YAl3C3 (P6_3/mmc), one aluminum and one yttrium atom with their lattice sites swapped, charge: 0 by r²SCAN => defect formation energy E_form of a closely spaced antisite pair 3.96 eV